DFT results

Within PBE+D3(BJ), Hf₂SSe₂Te [P3m1] is found to have a DOS within ~0.4 eV of EF of 0.465 states/eV per atom.

A substitutional lead impurity at the indium site in HgIn [R3̄m] (on 1 of 16 sublattice sites) was studied in PBEsol (remark: doubtful: the k-mesh, or the interpolation on it, may be too coarse), where its DOS within ~0.4 eV of EF equals 0.397 states/eV per atom.

Ni2Pt2GeSi3 [Pm] was studied in PBE, where its DOS within ~0.4 eV of EF equals 0.311 states/eV per atom and its enthalpy of mixing ΔH_mix from the Pm end members Pt₄GeSi₃ and Ni₄GeSi₃ equals 15.24 meV per atom.

Within r²SCAN, a neutral hafnium monovacancy (site 3 of 3) in Hf₅NbC₆ [P3̄m1] (48-atom host supercell) is found to have a DOS within ~0.4 eV of EF of 0.195 states/eV per atom.

A substitutional silver impurity at the nickel site in Co₃NiSi₈ [Pm3̄m] (on 1 of 4 sublattice sites) was studied in r²SCAN, where its DOS within ~0.4 eV of EF equals 0.261 states/eV per atom.

Within r2SCAN+SOC, Ga₂PSb [R3m] is found to have a DOS within ~0.4 eV of EF of 0.038 states/eV per atom.

Within LDA, a substitutional oxygen impurity at the nitrogen site (next to 1 Hf and 5 Ti) in HfTi₃N₄ [Cmmm] (with 25% oxygen) is found to have a DOS within ~0.4 eV of EF of 0.379 states/eV per atom.

A substitutional lutetium impurity at the thorium site in ThBiSe [P4/nmm] (on 1 of 8 sublattice sites) was studied in r²SCAN (remark: doubtful), where its DOS within ~0.4 eV of EF equals 0.484 states/eV per atom.